Computed values

Compound & Case & Functional & Remark & ΔE_B(In 1s, initial state) with respect to the pristine-film In average [eV] & Initial-state chemical shift of the In 1s XPS binding energy from the same atom's defect-free value [eV] \\
\hline
amorphous InGaZnO4 & In atom (neighbours O at 2.13, 2.17, 2.19, 2.20 and 2.26 Å; H at 1.97 Å; nearest metal Zn at 3.14 Å; 1.97 Å from the defect) at an O vacancy holding one H (charge +1; as H on metal; the missing O was bonded to 3 In and 1 Ga; nearest metals In at 2.1 Å, In at 2.2 Å, Ga at 2.3 Å, In at 2.3 Å and Ga at 3.3 Å) & DFT (r2SCAN) & not checked against measurements; a learned potential made the glass; without the cell's charged background, about 0.2 eV higher per unit of positive charge; with the core hole its sign may differ & 0.26 & 0.38 \\